- InGaZnO4 (P2/m), Al on Ga's site next to interstitial O, Ga and Zn ordered in rows, charge 0, on the O site with 1 Ga at 1.94 Å and 3 In at 2.21 to 2.23 Å, atom: Al with 5 O at 1.83 to 1.90 Å, part of the defect: r2SCAN ΔSCF (remark: such values missed their lab check, which had only other elements) Al 2p core-level shift with respect to Al_Ga in the 0 charge state -0.07 eV, initial-state term of ΔE_B(Al 2p) (reference: Al on the Ga site, defect charge 0) -0.08 eV, final-state component of the Al 2p CLS (vs. Al_Ga with q = 0) 0.01 eV